[r²SCAN] Ba2SrPbTe2S2 in P2/m (remark: doubtful): harmonic average of the effective mass of holes over crystal directions = 0.547 m₀
[rVV10] YHTeSe in Pm: harmonic average of the effective mass of holes over crystal directions = 0.366 m₀, Voigt–Reuss–Hill shear modulus = 13.24 GPa, aggregate Young's modulus Y (VRH) = 33.66 GPa, highest zone-center phonon frequency of the computed cell = 2239 cm^-1, enthalpy of mixing ΔH_mix from the P21/m end members YHSe2 and YHTe2 = 22.74 meV atom⁻¹, Poisson's ratio (Hill) = 0.271
[AM05] Lu2O2Te in P-3m1: harmonic average of the effective mass of holes over crystal directions = 0.341 m₀
[r²SCAN] CdMgCs2AsP in I212121: harmonic average of the effective mass of holes over crystal directions = 0.607 m₀, enthalpy of mixing ΔH_mix from the P-4m2 end members Cs2MgCdP2 and Cs2MgCdAs2 = 1.787 meV atom⁻¹
[HSE06+D3(BJ)] ScSiSe3 in R-3: harmonic average of the effective mass of holes over crystal directions = 1.590 m₀, Voigt–Reuss–Hill shear modulus = 25.42 GPa, aggregate Young's modulus Y (VRH) = 62.57 GPa, c11 = 115.4 GPa, c12 = 26.30 GPa, c13 = 13.81 GPa
[PBEsol] Li2KRbSe2 in P4mm: harmonic average of the effective mass of holes over crystal directions = 0.905 m₀, Voigt–Reuss–Hill shear modulus = 14.78 GPa, aggregate Young's modulus Y (VRH) = 36.91 GPa, c11 = 49.87 GPa, c12 = 10.52 GPa
[PBEsol] YIn2Sc2N5 in R-3m: harmonic average of the effective mass of holes over crystal directions = 0.415 m₀, Voigt–Reuss–Hill shear modulus = 118.2 GPa, aggregate Young's modulus Y (VRH) = 293.4 GPa, c11 = 362.6 GPa, c12 = 109.1 GPa
[AM05] SnLiNaO3 in C2 (remark: doubtful): harmonic average of the effective mass of holes over crystal directions = 2.758 m₀
[HSE12s] CrAuSe2 in R3m: harmonic average of the effective mass of holes over crystal directions = 0.310 m₀, maximum local spin moment = 3.219 μ_B
[HLE17] AlInO2 in I4mm (remark: doubtful): harmonic average of the effective mass of holes over crystal directions = 0.849 m₀
[r²SCAN] Zn2Cd3Se3Te2 in Cm: harmonic average of the effective mass of holes over crystal directions = 0.267 m₀
[rVV10] Pb2CaI6 in C2/m: harmonic average of the effective mass of holes over crystal directions = 0.703 m₀, Voigt–Reuss–Hill shear modulus = 7.50 GPa, aggregate Young's modulus Y (VRH) = 19.55 GPa, Poisson's ratio (Hill) = 0.304
[r2SCAN+D4+SOC] CdSiF6 in R-3 (remark: doubtful): harmonic average of the effective mass of holes over crystal directions = 2.581 m₀
[r2SCAN+SOC] ZnMnS2 in P-4m2: harmonic average of the effective mass of holes over crystal directions = 1.652 m₀, maximum local spin moment = 4.205 μ_B, maximum absolute m_orb over all atomic sites = 0.003 μ_B
[PBEsol+SOC] Sc2CsRbTe4 in P-6m2: harmonic average of the effective mass of holes over crystal directions = 0.274 m₀
[HSE06] Cu2CaGeS4 in I222 (remark: doubtful): harmonic average of the effective mass of holes over crystal directions = 0.815 m₀